Simulation summary

Compound & Space group & Case & Theory & Remark & Result \\
\hline
hydrogenated amorphous silicon carbonitride (a-SiCN:H, 39 at.% H, Si36N22C28H54 cell) & - & reaction Si-N + H2S → Si-SH + H-N of one molecule with one Si-N bond, mean over 3 typical bonds & r²SCAN+rVV10 & this method missed its lab check on reaction energies; the glass is a bond-switching model; many such bonds gave no path; at some sites the attacked bond doesn't fully break; at some sites it includes a lasting rearrangement of the glass & overall reaction energy from the free gas molecule and guest-free glass to the product (negative if downhill) 0.43 eV \\
surface step [AlH(Me-amd)]_ads → [AlH]_ads + [Me-amd]_ads on the Al/Ni-terminated (110) facet of NiAl & - & Me-amd: N,N'-dimethylacetamidinate & RPBE//rev-vdW-DF2 & this method puts whole depositions too far uphill & reaction energy with each species adsorbed separately 1.10 eV \\
amorphous 1:4:1 indium-gallium-zinc oxide & - & H atom (neighbours Ga at 1.60 Å (which has 3 O), Ga at 1.98 Å (3 O); nearest O at 2.47 and 2.55 Å; H at 2.03 Å) at an O vacancy holding two H (charge 0; as two H on metals; the missing O was bonded to 3 Ga; nearest metals Ga at 1.8 Å, Ga at 2.0 Å, Ga at 2.4 Å, Ga at 2.8 Å and Zn at 3.2 Å) & LAK on r²SCAN geometries & such values missed their lab check, which had only other elements; a learned potential made the glass & C_Q (e²qQ/h) of ²H 0.074 MHz; EFG asymmetry parameter η 0.33 \\
gas-phase reaction HfFCl3⁻ → HfFCl2⁻ + Cl & - & - & ωB97M-V//ωB97X-D3(BJ) & not checked against measurements & dissociation energy at 0 K 4.93 eV \\
gas-phase reaction SiI3OH → SiI2O + HI & - & - & PBE0-D3(BJ) & not checked against measurements & 298 K enthalpy of reaction 253.1 kJ mol⁻¹; reaction entropy change, ΔS_r, at 298 K and 1 bar 140 J/(mol K) \\
zinc-blende AlAs & F-43m & Mo on Al's site, charge +1, 2 unpaired electrons, no free-carrier scattering, 1e20 defects/cm³ & HSE06 (partly with r²SCAN force constants) + T-matrix and Boltzmann transport & the same calculation in r2SCAN missed its lab check on dopants that give free carriers; the defect's scattering is probably a little low; leaves out scattering by the defect's spin or reorientation & mean inverse phonon lifetime at 0.5 THz from defect-induced force-constant changes alone 0.010 ns⁻¹; mean inverse phonon lifetime at 1 THz from defect-induced force-constant changes alone 0.18 ns⁻¹; mean inverse phonon lifetime at 1.5 THz from defect-induced force-constant changes alone 1.1 ns⁻¹; mean inverse phonon lifetime at 2 THz from defect-induced force-constant changes alone 4.0 ns⁻¹; mean inverse phonon lifetime at 3 THz from defect-induced force-constant changes alone 35 ns⁻¹; mean inverse phonon lifetime at 4 THz from defect-induced force-constant changes alone 34 ns⁻¹ \\
β-Si3N4(10-10) after adsorption of 6.0 chlorine atoms per nm² on the clean surface & - & reaction HCl(g) → Cl(surface) + 1/2 H2(g), 1.32 nm² cell & RPBE//r²SCAN+rVV10 & not checked against measurements; a rebuilt layer, which a real surface needn't reach & average ΔE of reaction over the coverage range from zero to the present coverage -0.92 eV \\
bare W(110) & - & ordered monolayer of the thiol C12H26S (R-SH → RS* + ½ H2, R = dodecyl), 4.04 molecules per nm², 2 per cell & rev-vdW-DF2 & - & N_gauche in the tails 0 per cell; average number of bonds anchoring the adsorbate to the surface 3 per molecule; mean d(S_mol–W_surf) 2.48 Å \\